| formula | system | functional | remark | infrared intensity per cell, sum of the two in-plane polarizations [km/mol] |
|---|---|---|---|---|
| amorphous SiO2 with 4.1 OH per nm² | band of the bend of OH bonded to Si (mixed with the motion of the slab's own bonds; the 3rd highest in wavenumber of 3 such; one mode per cell) at the reacting site before the step O-H* + Si(nPr)(OMe)3 → O-Si(nPr)(OMe)2* + MeOH, 1.5 nm² cell | PBEsol | not checked against measurements; one small patch, and a learned potential made the glass; less sure, as it couples to atoms that were held; rough, from few k-points | 360 |